{"compound": "IrLa2PtZn", "space_group": "No. 129", "method": "DFT (r2SCAN)", "plasma frequency [eV]": 3.22, "root mean square (RMS) electron velocity on the Fermi surface [×10⁵ m/s]": 4.58, "ρλ [×10⁻¹⁶ Ω m²]": 24.0, "lowest Drude plasma frequency [eV]": 1.88, "ħω_p (max) [eV]": 3.72, "ρ × λ (best axis) [×10⁻¹⁶ Ω m²]": 18.8}
{"compound": "AlEuSn", "space_group": "No. 194", "method": "DFT (r2SCAN)", "plasma frequency [eV]": 1.84, "root mean square (RMS) electron velocity on the Fermi surface [×10⁵ m/s]": 4.27, "ρλ [×10⁻¹⁶ Ω m²]": 67.4, "lowest Drude plasma frequency [eV]": 1.40, "ħω_p (max) [eV]": 2.02, "ρ × λ (best axis) [×10⁻¹⁶ Ω m²]": 55.9}
{"compound": "AsBaPd2Sn", "space_group": "No. 139", "method": "DFT (r2SCAN)", "plasma frequency [eV]": 4.30, "root mean square (RMS) electron velocity on the Fermi surface [×10⁵ m/s]": 6.64, "ρλ [×10⁻¹⁶ Ω m²]": 18.4, "lowest Drude plasma frequency [eV]": 2.92, "ħω_p (max) [eV]": 4.85, "ρ × λ (best axis) [×10⁻¹⁶ Ω m²]": 14.7}
{"compound": "Ti4AlPN2", "space_group": "P-6m2", "method": "DFT (r2SCAN)", "plasma frequency [eV]": 2.87, "root mean square (RMS) electron velocity on the Fermi surface [×10⁵ m/s]": 3.58, "ρλ [×10⁻¹⁶ Ω m²]": 21.9, "lowest Drude plasma frequency [eV]": 2.80, "ħω_p (max) [eV]": 2.91, "ρ × λ (best axis) [×10⁻¹⁶ Ω m²]": 21.7}
{"compound": "Y4BiAsTe2", "space_group": "P2/m", "method": "r²SCAN+rVV10", "plasma frequency [eV]": 3.60, "root mean square (RMS) electron velocity on the Fermi surface [×10⁵ m/s]": 5.83, "ρλ [×10⁻¹⁶ Ω m²]": 23.5, "lowest Drude plasma frequency [eV]": 3.27, "ħω_p (max) [eV]": 3.82, "ρ × λ (best axis) [×10⁻¹⁶ Ω m²]": 20.9}
{"compound": "PdTi5Zn6", "space_group": "No. 71", "method": "DFT (r2SCAN)", "plasma frequency [eV]": 2.80, "root mean square (RMS) electron velocity on the Fermi surface [×10⁵ m/s]": 2.95, "ρλ [×10⁻¹⁶ Ω m²]": 19.4, "lowest Drude plasma frequency [eV]": 1.97, "ħω_p (max) [eV]": 3.87, "ρ × λ (best axis) [×10⁻¹⁶ Ω m²]": 10.1}
{"compound": "YNi2Ga2", "space_group": "P4/nmm", "method": "DFT (r2SCAN)", "plasma frequency [eV]": 4.65, "root mean square (RMS) electron velocity on the Fermi surface [×10⁵ m/s]": 4.65, "ρλ [×10⁻¹⁶ Ω m²]": 11.2, "lowest Drude plasma frequency [eV]": 3.56, "ħω_p (max) [eV]": 5.11, "ρ × λ (best axis) [×10⁻¹⁶ Ω m²]": 9.17}
{"compound": "In3Sr2", "space_group": "No. 43", "method": "DFT (r2SCAN)", "plasma frequency [eV]": 2.71, "root mean square (RMS) electron velocity on the Fermi surface [×10⁵ m/s]": 4.50, "ρλ [×10⁻¹⁶ Ω m²]": 32.8, "lowest Drude plasma frequency [eV]": 2.31, "ħω_p (max) [eV]": 3.21, "ρ × λ (best axis) [×10⁻¹⁶ Ω m²]": 26.2}
{"compound": "CoRhTa", "space_group": "No. 194", "method": "DFT (r2SCAN)", "plasma frequency [eV]": 2.87, "root mean square (RMS) electron velocity on the Fermi surface [×10⁵ m/s]": 3.01, "ρλ [×10⁻¹⁶ Ω m²]": 19.7, "lowest Drude plasma frequency [eV]": 2.51, "ħω_p (max) [eV]": 3.48, "ρ × λ (best axis) [×10⁻¹⁶ Ω m²]": 13.4}
{"compound": "B6BaNi12", "space_group": "No. 166", "method": "DFT (r2SCAN)", "plasma frequency [eV]": 2.91, "root mean square (RMS) electron velocity on the Fermi surface [×10⁵ m/s]": 2.68, "ρλ [×10⁻¹⁶ Ω m²]": 16.2, "lowest Drude plasma frequency [eV]": 2.71, "ħω_p (max) [eV]": 3.00, "ρ × λ (best axis) [×10⁻¹⁶ Ω m²]": 15.4}
{"compound": "RbAl2Br8", "space_group": "C2/m", "method": "r²SCAN+rVV10", "plasma frequency [eV]": 1.91, "root mean square (RMS) electron velocity on the Fermi surface [×10⁵ m/s]": 4.03, "ρλ [×10⁻¹⁶ Ω m²]": 54.5, "lowest Drude plasma frequency [eV]": 0.04, "ħω_p (max) [eV]": 3.31, "ρ × λ (best axis) [×10⁻¹⁶ Ω m²]": 18.2}
{"compound": "Al4CoNiY2", "space_group": "No. 38", "method": "DFT (r2SCAN)", "plasma frequency [eV]": 3.64, "root mean square (RMS) electron velocity on the Fermi surface [×10⁵ m/s]": 3.85, "ρλ [×10⁻¹⁶ Ω m²]": 15.6, "lowest Drude plasma frequency [eV]": 2.85, "ħω_p (max) [eV]": 4.51, "ρ × λ (best axis) [×10⁻¹⁶ Ω m²]": 10.6}
{"compound": "Ag2MgPd", "space_group": "No. 123", "method": "DFT (r2SCAN)", "plasma frequency [eV]": 6.30, "root mean square (RMS) electron velocity on the Fermi surface [×10⁵ m/s]": 10.5, "ρλ [×10⁻¹⁶ Ω m²]": 14.2, "lowest Drude plasma frequency [eV]": 5.13, "ħω_p (max) [eV]": 6.81, "ρ × λ (best axis) [×10⁻¹⁶ Ω m²]": 12.7}
{"compound": "Al6Au2Pd", "space_group": "No. 71", "method": "DFT (r2SCAN)", "plasma frequency [eV]": 7.47, "root mean square (RMS) electron velocity on the Fermi surface [×10⁵ m/s]": 10.9, "ρλ [×10⁻¹⁶ Ω m²]": 10.0, "lowest Drude plasma frequency [eV]": 7.19, "ħω_p (max) [eV]": 7.75, "ρ × λ (best axis) [×10⁻¹⁶ Ω m²]": 9.32}
{"compound": "Al3CuHf3Ni2", "space_group": "No. 189", "method": "DFT (r2SCAN)", "plasma frequency [eV]": 3.16, "root mean square (RMS) electron velocity on the Fermi surface [×10⁵ m/s]": 3.97, "ρλ [×10⁻¹⁶ Ω m²]": 21.7, "lowest Drude plasma frequency [eV]": 1.44, "ħω_p (max) [eV]": 5.08, "ρ × λ (best axis) [×10⁻¹⁶ Ω m²]": 9.05}
{"compound": "Ta2Co3Si", "space_group": "P63/mmc", "method": "DFT (r2SCAN)", "plasma frequency [eV]": 2.92, "root mean square (RMS) electron velocity on the Fermi surface [×10⁵ m/s]": 2.09, "ρλ [×10⁻¹⁶ Ω m²]": 13.7, "lowest Drude plasma frequency [eV]": 2.84, "ħω_p (max) [eV]": 3.07, "ρ × λ (best axis) [×10⁻¹⁶ Ω m²]": 12.5}
{"compound": "Zr3O", "space_group": "R-3c", "method": "DFT (r2SCAN)", "plasma frequency [eV]": 2.11, "root mean square (RMS) electron velocity on the Fermi surface [×10⁵ m/s]": 3.07, "ρλ [×10⁻¹⁶ Ω m²]": 34.8, "lowest Drude plasma frequency [eV]": 1.74, "ħω_p (max) [eV]": 2.69, "ρ × λ (best axis) [×10⁻¹⁶ Ω m²]": 21.2}
{"compound": "AuGd2Rh", "space_group": "No. 38", "method": "DFT (r2SCAN)", "plasma frequency [eV]": 3.87, "root mean square (RMS) electron velocity on the Fermi surface [×10⁵ m/s]": 4.58, "ρλ [×10⁻¹⁶ Ω m²]": 16.3, "lowest Drude plasma frequency [eV]": 3.33, "ħω_p (max) [eV]": 4.11, "ρ × λ (best axis) [×10⁻¹⁶ Ω m²]": 14.5}
{"compound": "Ca2Ge3LiPt4", "space_group": "No. 115", "method": "DFT (r2SCAN)", "plasma frequency [eV]": 4.09, "root mean square (RMS) electron velocity on the Fermi surface [×10⁵ m/s]": 4.85, "ρλ [×10⁻¹⁶ Ω m²]": 15.2, "lowest Drude plasma frequency [eV]": 3.40, "ħω_p (max) [eV]": 4.40, "ρ × λ (best axis) [×10⁻¹⁶ Ω m²]": 12.3}
{"compound": "RhZr2Te4", "space_group": "C2/m", "method": "r²SCAN+rVV10", "plasma frequency [eV]": 2.75, "root mean square (RMS) electron velocity on the Fermi surface [×10⁵ m/s]": 3.40, "ρλ [×10⁻¹⁶ Ω m²]": 24.8, "lowest Drude plasma frequency [eV]": 2.28, "ħω_p (max) [eV]": 3.27, "ρ × λ (best axis) [×10⁻¹⁶ Ω m²]": 18.9}
{"compound": "Al2BaGe2La", "space_group": "No. 164", "method": "DFT (r2SCAN)", "plasma frequency [eV]": 3.09, "root mean square (RMS) electron velocity on the Fermi surface [×10⁵ m/s]": 4.99, "ρλ [×10⁻¹⁶ Ω m²]": 26.7, "lowest Drude plasma frequency [eV]": 2.43, "ħω_p (max) [eV]": 3.38, "ρ × λ (best axis) [×10⁻¹⁶ Ω m²]": 22.5}
{"compound": "In5Sb", "space_group": "No. 65", "method": "DFT (r2SCAN)", "plasma frequency [eV]": 7.27, "root mean square (RMS) electron velocity on the Fermi surface [×10⁵ m/s]": 10.6, "ρλ [×10⁻¹⁶ Ω m²]": 10.5, "lowest Drude plasma frequency [eV]": 5.96, "ħω_p (max) [eV]": 8.11, "ρ × λ (best axis) [×10⁻¹⁶ Ω m²]": 8.61}
{"compound": "Sr3Fe2ZrO9", "space_group": "P-3m1", "method": "r²SCAN+U", "plasma frequency [eV]": 1.43, "root mean square (RMS) electron velocity on the Fermi surface [×10⁵ m/s]": 4.01, "ρλ [×10⁻¹⁶ Ω m²]": 106, "lowest Drude plasma frequency [eV]": 1.32, "ħω_p (max) [eV]": 1.48, "ρ × λ (best axis) [×10⁻¹⁶ Ω m²]": 99.0}
{"compound": "GaMg8Pt2", "space_group": "No. 12", "method": "DFT (r2SCAN)", "plasma frequency [eV]": 5.00, "root mean square (RMS) electron velocity on the Fermi surface [×10⁵ m/s]": 7.89, "ρλ [×10⁻¹⁶ Ω m²]": 16.6, "lowest Drude plasma frequency [eV]": 4.22, "ħω_p (max) [eV]": 5.38, "ρ × λ (best axis) [×10⁻¹⁶ Ω m²]": 14.0}